Q: What does HSE06 ΔSCF on r2SCAN geometries give for an In atom (with a share of the trapped electrons; neighbours O at 2.07, 2.27, 2.30 and 2.46 Å; nearest metal Zn at 2.55 Å; 1.92 Å from the defect) at an O vacancy holding one H (charge -1; as H on metal; the missing O was bonded to 2 In and 2 Zn; nearest metals Zn at 1.7 Å, In at 1.9 Å, Zn at 2.2 Å, In at 2.4 Å and Zn at 3.3 Å) in amorphous indium gallium zinc oxide with an atomic ratio of In:Ga:Zn = 3:1:1 (remark: not checked against measurements; a learned potential made the glass; it may ionize in a larger cell; metals trap two of the electrons, and in HSE06 such forms are almost never as stable as charge +1; without the cell's charged background, about 0.2 eV higher per unit of positive charge)?
A: The In 3d core-level binding energy shift relative to the In average in the defect-free film is -0.72 eV.

Task: estimate the LAK ΔSCF on r2SCAN geometries result for an In atom (neighbours O at 2.04, 2.09, 2.12 and 2.12 Å; nearest metal In at 3.10 Å; 3.42 Å from the defect) at interstitial H (charge +1; as a hydroxyl; nearest metals In at 2.6 Å, In at 2.6 Å, In at 2.6 Å, In at 2.7 Å and In at 2.8 Å) in amorphous form of In2O3 (remark: not checked against measurements; a learned potential made the glass; without the cell's charged background, about 0.2 eV higher per unit of positive charge).
Answer: In 3d core-level binding energy shift relative to the In average in the defect-free film 0.42 eV

Q: What does LAK ΔSCF on r2SCAN geometries give for an In atom (neighbours O at 2.05, 2.11, 2.15 and 2.18 Å; H at 1.77 Å; nearest metal Zn at 3.18 Å; 1.77 Å from the defect) at interstitial H (charge -1; as H on metal; nearest metals In at 1.8 Å, In at 2.0 Å, Zn at 2.5 Å, Zn at 2.7 Å and In at 2.9 Å) in amorphous indium gallium zinc oxide with an atomic ratio of In:Ga:Zn = 5:1:3 (remark: not checked against measurements; a learned potential made the glass; usually not the lowest form at this charge; without the cell's charged background, about 0.2 eV higher per unit of positive charge)?
A: The In 3d core-level binding energy shift relative to the In average in the defect-free film is -0.54 eV.

Q: What does HSE06 ΔSCF on r2SCAN geometries give for an In atom (with a share of the trapped electrons; neighbours O at 2.11, 2.21 and 2.22 Å; nearest metal Zn at 2.61 Å; 2.76 Å from the defect) at interstitial H (charge -1; as a hydroxyl; nearest metals In at 2.5 Å, In at 2.6 Å, In at 2.8 Å, In at 2.9 Å and In at 3.3 Å) in amorphous indium zinc oxide with an atomic In:Zn ratio of 1:2 (remark: not checked against measurements; a learned potential made the glass; metals trap two of the electrons, and in HSE06 such forms are almost never as stable as charge +1; includes a lasting rearrangement of the glass; without the cell's charged background, about 0.2 eV higher per unit of positive charge)?
A: The In 3d core-level binding energy shift relative to the In average in the defect-free film is -0.06 eV.

Q: What does HSE06 ΔSCF on r2SCAN geometries give for the metal atom (of those within 4 Å) whose 1s level changes most at interstitial H (charge +1) in amorphous indium gallium oxide with an atomic In:Ga ratio of 1:2 (remark: not checked against measurements; a learned potential made the glass; without the cell's charged background, about 0.2 eV higher per unit of positive charge; some sites aren't minima in HSE06; some sites include a lasting rearrangement of the glass)?
A: The ΔE_B(In 3d) relative to the In average in the defect-free film (mean of 11 sites where the atom is In) is 0.11 eV, the lowest In 3d binding energy shift among 11 In sites with respect to the In average in the defect-free film is -0.23 eV, the XPS binding-energy shift of In 3d from the indium average in the defect-free film (highest value among 11 sites where the probed atom is In) is 0.58 eV, the mean In 3d binding energy of the 3 sites bound to 5 O minus that of all In atoms in the defect-free film is 0.25 eV and the mean In 3d binding energy of the 7 sites bound to 6 O minus that of all In atoms in the defect-free film is 0.01 eV.

Q: What does LAK ΔSCF on r2SCAN geometries give for an In atom (with a share of the trapped electrons; neighbours O at 2.15, 2.29, 2.29, 2.36 and 2.38 Å; nearest metal Zn at 2.79 Å; 3.97 Å from the defect) at an O vacancy holding one H (charge -1; as H on metal; the missing O was bonded to 1 In and 2 Zn; nearest metals Zn at 1.8 Å, In at 2.4 Å, Zn at 2.4 Å, In at 3.4 Å and Zn at 3.7 Å) in amorphous indium zinc oxide with an atomic In:Zn ratio of 1:1 (remark: not checked against measurements; a learned potential made the glass; it may ionize in a larger cell; metals trap two of the electrons, and in HSE06 such forms are almost never as stable as charge +1; without the cell's charged background, about 0.2 eV higher per unit of positive charge)?
A: The In 3d core-level binding energy shift relative to the In average in the defect-free film is -0.80 eV.

Task: estimate the LAK ΔSCF on r2SCAN geometries result for an In atom (with a share of the trapped electrons; neighbours O at 2.16, 2.16, 2.22 and 2.35 Å; nearest metal Ga at 2.66 Å; 5.17 Å from the defect) at interstitial H (charge -1; as a hydroxyl; nearest metals Ga at 2.5 Å, In at 2.7 Å, Ga at 2.7 Å, Ga at 2.9 Å and Ga at 2.9 Å) in amorphous indium gallium oxide with an atomic In:Ga ratio of 1:5 (remark: not checked against measurements; a learned potential made the glass; metals trap two of the electrons, and in HSE06 such forms are almost never as stable as charge +1; without the cell's charged background, about 0.2 eV higher per unit of positive charge).
Answer: In 3d core-level binding energy shift relative to the In average in the defect-free film -0.34 eV

Task: estimate the HSE06 ΔSCF on r2SCAN geometries result for an In atom (with a share of the trapped electrons; neighbours O at 2.10, 2.12, 2.26 and 2.57 Å; nearest metal Ga at 2.72 Å; 1.48 Å from the defect) at an O vacancy with one H 3.3 Å away (charge -1; as H on metal; the missing O was bonded to 2 Ga and 1 Zn; the metals nearest to the vacant site are In at 1.5 Å, Ga at 1.8 Å, Zn at 2.1 Å, In at 3.2 Å and Ga at 3.3 Å) in amorphous indium gallium zinc oxide with an atomic ratio of In:Ga:Zn = 1:2:1 (remark: not checked against measurements; a learned potential made the glass; metals trap two of the electrons, and in HSE06 such forms are almost never as stable as charge +1; without the cell's charged background, about 0.2 eV higher per unit of positive charge).
Answer: In 3d core-level binding energy shift relative to the In average in the defect-free film -0.61 eV

Q: What does LAK ΔSCF on r2SCAN geometries give for an In atom (neighbours O at 2.04, 2.12, 2.14 and 2.36 Å; H at 1.81 Å; nearest metal In at 3.09 Å; 1.81 Å from the defect) at an O vacancy holding one H (charge +1; as H on metal; the missing O was bonded to 3 In; nearest metals In at 2.0 Å, In at 2.3 Å, In at 2.4 Å, In at 3.1 Å and In at 3.2 Å) in amorphous indium zinc oxide with an atomic In:Zn ratio of 2:1 (remark: not checked against measurements; a learned potential made the glass; the structure isn't a minimum in HSE06; without the cell's charged background, about 0.2 eV higher per unit of positive charge)?
A: The In 3d core-level binding energy shift relative to the In average in the defect-free film is 0.52 eV.

Q: What does LAK ΔSCF on r2SCAN geometries give for an In atom (with a share of the trapped electrons; neighbours O at 2.10, 2.13, 2.21 and 2.36 Å; nearest metal In at 2.86 Å; 2.94 Å from the defect) at interstitial H (charge -1; as a hydroxyl; nearest metals In at 2.6 Å, Zn at 2.6 Å, Zn at 2.6 Å, In at 2.7 Å and In at 2.8 Å) in amorphous indium gallium zinc oxide with an atomic ratio of In:Ga:Zn = 2:1:2 (remark: not checked against measurements; a learned potential made the glass; it may ionize in a larger cell; metals trap two of the electrons, and in HSE06 such forms are almost never as stable as charge +1; without the cell's charged background, about 0.2 eV higher per unit of positive charge)?
A: The In 3d core-level binding energy shift relative to the In average in the defect-free film is -0.51 eV.

Task: estimate the LAK ΔSCF on r2SCAN geometries result for an In atom (neighbours O at 2.09, 2.13, 2.18 and 2.24 Å; H at 1.79 Å; nearest metal Ga at 2.99 Å; 1.79 Å from the defect) at an O vacancy holding two H (charge 0; as two H on metals; the missing O was bonded to 2 In, 1 Ga and 1 Zn; nearest metals In at 2.0 Å, Ga at 2.3 Å, Zn at 2.6 Å, In at 2.6 Å and Zn at 3.5 Å) in low-density amorphous structure of InGaZnO4 at 4.75 grams per cubic centimetre (remark: not checked against measurements; a learned potential made the glass; includes a lasting rearrangement of the glass).
Answer: In 3d core-level binding energy shift relative to the In average in the defect-free film 0.35 eV

Q: What does LAK ΔSCF on r2SCAN geometries give for an In atom (neighbours O at 2.07, 2.10, 2.12, 2.14 and 2.19 Å; nearest metal In at 3.14 Å; 2.56 Å from the defect) at interstitial H (charge +1; as a hydroxyl; nearest metals Zn at 2.5 Å, In at 2.6 Å, In at 2.6 Å, In at 3.0 Å and Zn at 3.2 Å) in amorphous indium zinc oxide with an atomic In:Zn ratio of 5:1 (remark: not checked against measurements; a learned potential made the glass; without the cell's charged background, about 0.2 eV higher per unit of positive charge)?
A: The In 3d core-level binding energy shift relative to the In average in the defect-free film is 0.18 eV.

Task: estimate the LAK ΔSCF on r2SCAN geometries result for an In atom (with a share of the trapped electrons; neighbours O at 2.10, 2.17, 2.27 and 2.37 Å; nearest metal In at 2.97 Å; 1.59 Å from the defect) at an O vacancy with one H 4.1 Å away (charge -1; as H on metal; the missing O was bonded to 1 In and 2 Ga; the metals nearest to the vacant site are In at 1.6 Å, In at 1.6 Å, In at 2.9 Å, In at 3.2 Å and Ga at 3.5 Å) in amorphous In-Ga oxide (In:Ga = 2:1) (remark: not checked against measurements; a learned potential made the glass; metals trap two of the electrons, and in HSE06 such forms are almost never as stable as charge +1; without the cell's charged background, about 0.2 eV higher per unit of positive charge).
Answer: In 3d core-level binding energy shift relative to the In average in the defect-free film -0.33 eV

Q: What does r2SCAN ΔSCF give for an In atom (with a share of the trapped electrons; neighbours O at 2.12, 2.20, 2.28 and 2.36 Å; nearest metal In at 3.16 Å; 1.87 Å from the defect) at an O vacancy holding one H (charge -1; as H on metal; the missing O was bonded to 4 In; nearest metals In at 1.9 Å, In at 1.9 Å, In at 2.2 Å, In at 2.7 Å and In at 3.9 Å) in amorphous indium gallium zinc oxide with an atomic ratio of In:Ga:Zn = 4:1:1 (remark: not checked against measurements; a learned potential made the glass; it may ionize in a larger cell; metals trap two of the electrons, and in HSE06 such forms are almost never as stable as charge +1; without the cell's charged background, about 0.2 eV higher per unit of positive charge)?
A: The In 3d core-level binding energy shift relative to the In average in the defect-free film is -0.59 eV.

Q: What does HSE06 ΔSCF on r2SCAN geometries give for an In atom (with a share of the trapped electrons; neighbours O at 2.06, 2.09 and 2.13 Å; nearest metal Zn at 2.72 Å; 1.82 Å from the defect) at an O vacancy holding one H (charge -1; as H on metal; the missing O was bonded to 1 In and 2 Zn; nearest metals Zn at 1.6 Å, Zn at 1.8 Å, In at 1.8 Å, Zn at 2.8 Å and In at 2.9 Å) in amorphous indium gallium zinc oxide with an atomic ratio of In:Ga:Zn = 1:1:4 (remark: not checked against measurements; a learned potential made the glass; metals trap two of the electrons, and in HSE06 such forms are almost never as stable as charge +1; without the cell's charged background, about 0.2 eV higher per unit of positive charge)?
A: The In 3d core-level binding energy shift relative to the In average in the defect-free film is -0.56 eV.

Task: estimate the r2SCAN ΔSCF result for an In atom (neighbours O at 2.06, 2.13, 2.16 and 2.19 Å; H at 1.87 Å; nearest metal Ga at 3.14 Å; 1.87 Å from the defect) at interstitial H (charge -1; as H on metal; nearest metals In at 1.9 Å, In at 2.0 Å, Ga at 2.7 Å, In at 3.2 Å and In at 3.2 Å) in amorphous indium gallium oxide with an atomic In:Ga ratio of 3:1 (remark: not checked against measurements; a learned potential made the glass; usually not the lowest form at this charge; includes a lasting rearrangement of the glass; without the cell's charged background, about 0.2 eV higher per unit of positive charge).
Answer: In 3d core-level binding energy shift relative to the In average in the defect-free film 0.04 eV